## InGaS3 (Cc)
HSE03 results
remark: doubtful: it includes the strain energy of another functional's geometry
ΔE_mix vs. Cc Ga2S3 and Cc In2S3: 9.515 meV per atom

## triclinic ordered In1.5Ga0.5S3 (P1)
r2SCAN meta-GGA results
remark: doubtful: the cell and its end members may not have kept one structure
ΔE_mix vs. Cc Ga2S3 and Cc In2S3: 13.1 meV per atom